Simulation summary

HSE06 ΔSCF on r2SCAN+rVV10 geometries run on α-cristobalite SiO2(101) with 4.9 single silanols per nm², C atom (in C8H12HfNO2; bonded to 3 H and N; one of 2 alike) of the adsorbed product of the step O-Hf(C5H5)(NMe2)2* + HCOOH → O-Hf(C5H5)(NMe2)(O2CH)* + HNMe2 (earlier: HfCp(NMe2)3 binds at O-H and loses NMe2 as HNMe2), coverage 0.61 per nm² (remark: not checked against measurements; the product may have lower forms) finished: core-level C 1s binding-energy shift (relative to C bonded to 3 H and N in gaseous HfCp(NMe2)3) = 0.12 eV